compound; symmetry; system; theory; remark; defect formation energy [eV]
ScNbSi; P4/nmm, no. 129; neutral V_Sc center, vs. pure elements, 24 atoms/cell; BEEF-vdW; doubtful: it includes the strain energy of another functional's geometry; 3.42
Ca2AgIn5; I4/mmm; neutral In vacancy (next to 4 Ca and 8 In), 32-atom cell, from the pure elements; DFT-r2SCAN; -; 0.86
K4MnBr6; R-3c; neutral Mn vacancy, 44-atom cell, from the pure elements; DFT-HSE06; -; 5.24
Ta2NbV2N5; P3m1, no. 156; neutral Nb_Ta center (site 2 of 2), vs. pure elements, 40 atoms/cell; DFT-r2SCAN; -; 0.04
Al6P5Sb; C2, no. 5; neutral V_Al center (site 3 of 3), vs. pure elements, 36 atoms/cell; DFT-r2SCAN; -; 5.25
ScPd14Zn; P4/mmm, no. 123; neutral V_Pd center (site 3 of 5), vs. pure elements, 32 atoms/cell; MS-PBEl; doubtful: it includes the strain energy of another functional's geometry; 1.61
Ga3Al2N2P3; Cm, no. 8; neutral V_Ga center (site 2 of 3), vs. pure elements, 30 atoms/cell; DFT-r2SCAN; -; 4.63
Ga4Al2As3Sb3; P3m1, no. 156; neutral V_As center (site 3 of 3), vs. pure elements, 36 atoms/cell; r²SCAN+rVV10; doubtful: it includes the strain energy of another functional's geometry; 4.33
In3AlAs3Sb; Pm; neutral Al-on-In antisite (next to 4 As), 32-atom cell, from the pure elements; optB88-vdW; doubtful: it includes the strain energy of another functional's geometry; -0.86
TiNbV4; F-43m, no. 216; neutral vanadium-on-Nb antisite defect, vs. pure elements, 24 atoms/cell; optB88-vdW; -; 0.56
In5GaP4As2; P3m1, no. 156; neutral H_i center, vs. pure elements, 36 atoms/cell; DFT-PBEsol; -; 1.03
KBa2TlI6; R3; neutral I vacancy (site 1 of 2), 30-atom cell, from the pure elements; DFT-r2SCAN; -; 3.70
VWRu6; P-6m2, no. 187; neutral vanadium-on-Ru antisite defect (site 1 of 2), vs. pure elements, 24 atoms/cell; DFT-PBEsol; -; -0.17
Sc5Pd4Si6; C2/m, no. 12; neutral O_i center, vs. pure elements, 30 atoms/cell; DFT-PBEsol; -; -2.98
Hf2Ir5Pt; Pbam, no. 55; neutral V_Ir center (site 3 of 3), vs. pure elements, 32 atoms/cell; r²SCAN+SOC; doubtful: it includes the strain energy of another functional's geometry; 2.95
Cu9Al2Ge; P4/mmm, no. 123; neutral V_Cu center (site 1 of 4), vs. pure elements, 48 atoms/cell; MACE-MPA-0 (machine-learned potential); -; 0.37
Sc4InAl2N7; Cm; neutral Sc vacancy (site 4 of 4), 42-atom cell, from the pure elements; DFT-r2SCAN; -; 9.31
ordered NbAs0.375P0.625; Cmm2, no. 35; neutral V_P center (site 2 of 3), vs. pure elements, 32 atoms/cell; r²SCAN+SOC; doubtful: it includes the strain energy of another functional's geometry; 4.49
Ti3Ir; Fm-3m, no. 225; neutral B_i center, 32-atom supercell, Ir-rich conditions; r²SCAN+rVV10; -; 0.46
MoVS3Se; Pmm2; neutral Cu interstitial, 24-atom cell, from the pure elements; HSE06+D3(BJ); doubtful: it includes the strain energy of another functional's geometry; -0.85
Y2ScGa9; P4/mmm, no. 123; neutral V_Ga center (site 1 of 4), vs. pure elements, 24 atoms/cell; r²SCAN+SOC; doubtful: it includes the strain energy of another functional's geometry; 0.90
ordered Cd0.875Zn0.125S0.75Se0.25; P3m1, no. 156; neutral V_Se center (next to 4 Cd), vs. pure elements, 48 atoms/cell; r²SCAN+D3(BJ)-ATM+SOC; -; 2.69
Sr3La4O9; R3, no. 146; neutral V_O center (site 2 of 3), vs. pure elements, 32 atoms/cell; r²SCAN+D4; -; 6.30
CaPd2In7; I4/mmm, no. 139; neutral V_In center (5-fold site), vs. pure elements, 30 atoms/cell; DFT-PBEsol; -; 1.33